{"formula": "InGaZnO4", "sg": "P2/m", "case": "Ga on Zn's site next to a vacancy of In, with its cations ordered, on the In site with 6 O neighbours at a mean 2.19 Å, net spin 2 μB at charge 0 and 1 μB at charge -1", "xc": "DD-r2SCAN + one-dimensional multiphonon theory with HSE06 coupling", "remark": "one charge is never the lowest (negative U); the same atoms are lower as another defect; from an extrapolated curve; such values missed their lab check badly, and real capture can be far faster", "electron capture cross-section σ_n at 300 K via direct multiphonon emission, defect charge q = 0 before capture [cm²]": 1e-18}
{"formula": "beta-Ga2O3", "sg": "C2/m", "case": "Os on Ga's site, on the Ga site with 6 O neighbours at a mean 2.00 Å, net spin 2 μB at charge +1 and 1 μB at charge 0", "xc": "HSE06 + one-dimensional multiphonon theory", "remark": "other routes probably dominate; such values missed their lab check badly, and real capture can be far faster", "electron capture cross-section σ_n at 300 K via direct multiphonon emission, defect charge q = +1 before capture [cm²]": 2e-18, "electron capture cross-section σ_n at 150 K via direct multiphonon emission, defect charge q = +1 before capture [cm²]": 4.2e-18, "electron capture cross-section σ_n at 450 K via direct multiphonon emission, defect charge q = +1 before capture [cm²]": 1.2e-18, "nonradiative electron capture coefficient at 300 K, direct multiphonon emission, for a center initially in charge state +1 [cm³/s]": 4.5e-11, "local Arrhenius activation energy of the electron-capture cross-section σ_n at about 300 K, trap charge +1 before capture [eV]": -0.03}
{"formula": "3C-gallium monophosphide", "case": "Ni-for-Ga substitution (Ni_{Ga}), net magnetization 3 μB (q = 0), 2 μB (q = -1)", "xc": "HSE06 + one-dimensional multiphonon theory", "remark": "from an extrapolated curve; such values missed their lab check badly, and real capture can be far faster", "hole capture cross section by direct multiphonon emission at 300 K for the defect in charge state -1 [cm²]": 2.1e-14, "hole capture cross section by direct multiphonon emission at 150 K for the defect in charge state -1 [cm²]": 2e-14, "hole capture cross section by direct multiphonon emission at 450 K for the defect in charge state -1 [cm²]": 1.9e-14, "hole trapping coefficient at 300 K via direct multiphonon emission, trap charge state -1 prior to capture [cm³/s]": 3e-07, "local Arrhenius activation energy of the cross-section for capturing a hole at charge -1, near 300 K [eV]": 0.00}
{"formula": "rutile germanium(IV) oxide", "case": "vanadium-for-Ge substitution, net magnetization 0 μB (q = +1), 1 μB (q = 0)", "xc": "HSE06 + one-dimensional multiphonon theory", "remark": "other routes probably dominate; such values missed their lab check badly, and real capture can be far faster", "electron capture cross-section σ_n at 300 K via direct multiphonon emission, defect charge q = +1 before capture [cm²]": 4e-23, "electron capture cross-section σ_n at 150 K via direct multiphonon emission, defect charge q = +1 before capture [cm²]": 7.1e-24, "electron capture cross-section σ_n at 450 K via direct multiphonon emission, defect charge q = +1 before capture [cm²]": 3.3e-22, "nonradiative electron capture coefficient at 300 K, direct multiphonon emission, for a center initially in charge state +1 [cm³/s]": 9e-16, "local Arrhenius activation energy of the electron-capture cross-section σ_n at about 300 K, trap charge +1 before capture [eV]": 0.11, "hole capture cross section by direct multiphonon emission at 300 K for the defect in charge state 0 [cm²]": 3.4e-20}
{"formula": "c-boron nitride", "case": "vanadium-for-B substitution, net magnetization 1 μB (q = +1), 2 μB (q = 0)", "xc": "r2SCAN + one-dimensional multiphonon theory with HSE06 coupling", "remark": "other routes probably dominate; depends on where the coupling is taken; such values missed their lab check badly, and real capture can be far faster", "hole capture cross section by direct multiphonon emission at 300 K for the defect in charge state 0 [cm²]": 2e-22}
{"formula": "diamond cubic elemental silicon", "sg": "Fd-3m", "case": "substitutional As impurity neighboring a substitutional As impurity (As_{Si}–As_{Si}), net magnetization 0 μB (q = +2), 1 μB (q = +1)", "xc": "DD-r2SCAN + one-dimensional multiphonon theory with HSE06 coupling", "remark": "the pair isn't bound at some charges; from an extrapolated curve; other routes probably dominate; such values missed their lab check badly, and real capture can be far faster", "electron capture cross-section σ_n at 300 K via direct multiphonon emission, defect charge q = +2 before capture [cm²]": 1.5e-18}
{"formula": "4H-carborundum", "case": "Si-on-C antisite neighboring a C-site vacancy (Si_{C}–V_{C}), on a hexagonal C lattice site and a quasi-cubic C lattice site, respectively, total spin moment 0 μB in the 0 charge state and 1 μB in the -1 charge state", "xc": "HSE06 + one-dimensional multiphonon theory", "remark": "such values missed their lab check badly, and real capture can be far faster", "electron capture cross-section σ_n at 300 K via direct multiphonon emission, defect charge q = 0 before capture [cm²]": 3.7e-16, "electron capture cross-section σ_n at 150 K via direct multiphonon emission, defect charge q = 0 before capture [cm²]": 5.9e-16, "electron capture cross-section σ_n at 450 K via direct multiphonon emission, defect charge q = 0 before capture [cm²]": 2.6e-16, "nonradiative electron capture coefficient at 300 K, direct multiphonon emission, for a center initially in charge state 0 [cm³/s]": 7.2e-09, "local Arrhenius activation energy of the electron-capture cross-section σ_n at about 300 K, trap charge 0 before capture [eV]": -0.02}
{"formula": "carbon (C)", "sg": "Fd-3m", "case": "substitutional Pd impurity (Pd_{C}), net magnetization 0 μB (q = +2), 1 μB (q = +1)", "xc": "DD-r2SCAN + one-dimensional multiphonon theory with HSE06 coupling", "remark": "other routes probably dominate; such values missed their lab check badly, and real capture can be far faster", "hole capture cross section by direct multiphonon emission at 300 K for the defect in charge state +1 [cm²]": 1.1e-24}
{"formula": "zinc-blende gallium monoarsenide", "case": "O-for-As substitution (O_{As}), net magnetization 0 μB (q = +1), 1 μB (q = 0)", "xc": "HISS + one-dimensional multiphonon theory with HSE06 coupling", "remark": "one charge is never the lowest (negative U); near or past the s-wave limit, so it only shows fast capture; such values missed their lab check badly, and real capture can be far faster", "electron capture cross-section σ_n at 300 K via direct multiphonon emission, defect charge q = +1 before capture [cm²]": 3.7e-13}
{"formula": "cubic yttrium sesquioxide", "case": "Zn-for-Y substitution (Zn_{Y}), on Y bonded to 6 O at 2.28 Å on average, magnetization 3 μB per cell at charge +2 and 2 μB per cell at charge +1, not the lowest-energy form at charge +2", "xc": "DD-r2SCAN + one-dimensional multiphonon theory with HSE06 coupling", "remark": "the same atoms are lower as another defect; the carrier changes its orbital on the way; the host also self-traps holes; from an extrapolated curve; such values missed their lab check badly, and real capture can be far faster", "hole capture cross section by direct multiphonon emission at 300 K for the defect in charge state +1 [cm²]": 7.2e-19}
{"formula": "bixbyite diindium trioxide", "sg": "Ia-3", "case": "In-site vacancy neighboring the F interstitial (V_{In}–F_{i}), on In bonded to 6 O at 2.19 Å on average, magnetization 2 μB per cell at charge 0 and 1 μB per cell at charge -1", "xc": "HSE06 + one-dimensional multiphonon theory", "remark": "the same atoms are lower as another defect; one charge is never the lowest (negative U); the host also self-traps holes; from an extrapolated curve; other routes probably dominate; such values missed their lab check badly, and real capture can be far faster", "hole capture cross section by direct multiphonon emission at 300 K for the defect in charge state -1 [cm²]": 5.4e-16, "hole capture cross section by direct multiphonon emission at 150 K for the defect in charge state -1 [cm²]": 3.7e-16, "hole capture cross section by direct multiphonon emission at 450 K for the defect in charge state -1 [cm²]": 8.4e-16, "hole trapping coefficient at 300 K via direct multiphonon emission, trap charge state -1 prior to capture [cm³/s]": 2.8e-09, "local Arrhenius activation energy of the cross-section for capturing a hole at charge -1, near 300 K [eV]": 0.03}
{"formula": "rutile titanium(IV) oxide", "case": "Hg-for-Ti substitution (Hg_{Ti}), net magnetization 1 μB (q = +1), 0 μB (q = 0)", "xc": "HISS + one-dimensional multiphonon theory with HSE06 coupling", "remark": "one charge is never the lowest (negative U); depends on the cell's size; the host also self-traps holes; other routes probably dominate; such values missed their lab check badly, and real capture can be far faster", "hole capture cross section by direct multiphonon emission at 300 K for the defect in charge state 0 [cm²]": 7.7e-19}
{"formula": "β-trisilicon tetranitride", "sg": "P6_3/m", "case": "H interstitial neighboring the H interstitial (H_{i}–H_{i}), overall spin moment 1 μB when the defect charge is -1, 0 μB when it is -2, metastable arrangement when it is -1", "xc": "HSE06 + one-dimensional multiphonon theory", "remark": "one charge is never the lowest (negative U); the pair isn't bound at some charges; other routes probably dominate; such values missed their lab check badly, and real capture can be far faster", "hole capture cross section by direct multiphonon emission at 300 K for the defect in charge state -2 [cm²]": 3.4e-20, "hole capture cross section by direct multiphonon emission at 150 K for the defect in charge state -2 [cm²]": 5.7e-20, "hole capture cross section by direct multiphonon emission at 450 K for the defect in charge state -2 [cm²]": 3.6e-20, "hole trapping coefficient at 300 K via direct multiphonon emission, trap charge state -2 prior to capture [cm³/s]": 3.9e-13, "local Arrhenius activation energy of the cross-section for capturing a hole at charge -2, near 300 K [eV]": -0.01}
{"formula": "diamond-cubic germanium", "sg": "Fd-3m", "case": "B–vacancy pair (B_{Ge}–V_{Ge}), net magnetization 1 μB (q = -2), 0 μB (q = -3)", "xc": "HSE06 + one-dimensional multiphonon theory", "remark": "the pair isn't bound at some charges; less sure for a partly filled level; depends on the cell's size; other routes probably dominate; such values missed their lab check badly, and real capture can be far faster", "electron capture cross-section σ_n at 300 K via direct multiphonon emission, defect charge q = -2 before capture [cm²]": 3.8e-17, "electron capture cross-section σ_n at 150 K via direct multiphonon emission, defect charge q = -2 before capture [cm²]": 5.4e-18, "electron capture cross-section σ_n at 450 K via direct multiphonon emission, defect charge q = -2 before capture [cm²]": 7.8e-17, "nonradiative electron capture coefficient at 300 K, direct multiphonon emission, for a center initially in charge state -2 [cm³/s]": 9.6e-10, "local Arrhenius activation energy of the electron-capture cross-section σ_n at about 300 K, trap charge -2 before capture [eV]": 0.06}
{"formula": "hexagonal La2O3", "sg": "P-3m1", "case": "N on O's site, net spin 1 μB at charge +2 and 0 μB at charge +1", "xc": "HISS + one-dimensional multiphonon theory with HSE06 coupling", "remark": "one charge is never the lowest (negative U); other routes probably dominate; depends on where the coupling is taken; such values missed their lab check badly, and real capture can be far faster", "electron capture cross-section σ_n at 300 K via direct multiphonon emission, defect charge q = +2 before capture [cm²]": 9.1e-23}
{"formula": "hafnium zirconate (HfZrO4)", "sg": "Pc", "case": "F-for-O substitution neighboring the H interstitial (F_{O}–H_{i}), O site, CN = 1 Hf + 2 Zr, ⟨d⟩ = 2.11 Å, M = 0 μB (q = +2) and 1 μB (q = +1)", "xc": "r2SCAN + one-dimensional multiphonon theory with HSE06 coupling", "remark": "one charge is never the lowest (negative U); the pair isn't bound at some charges; from an extrapolated curve; near or past the s-wave limit, so it only shows fast capture; such values missed their lab check badly, and real capture can be far faster", "electron capture cross-section σ_n at 300 K via direct multiphonon emission, defect charge q = +2 before capture [cm²]": 2.2e-13}